r²SCAN predicts that monoclinic Ni5Pd3Au6Al2 (C2) has a mean bond length at the Pd site for 12-fold coordination of 2.744 Å and a mean bond length at the Ni site for 12-fold coordination of 2.723 Å.